Calculated properties

- InGaZnO4 in a low-density amorphous state at 5.24 g/cm³, In atom (with a share of the trapped electrons; neighbours O at 2.12, 2.14 and 2.34 Å; nearest metal Zn at 2.82 Å; 1.46 Å from the defect) at an O vacancy (charge 0; the missing O was bonded to 2 In and 2 Zn; nearest metals In at 1.5 Å, Zn at 2.3 Å, In at 2.3 Å, Zn at 3.3 Å and Ga at 3.4 Å): HSE06 ΔSCF on r2SCAN geometries (remark: not checked against measurements; a learned potential made the glass) In 3d BE shift vs. mean In BE of the defect-free film 0.03 eV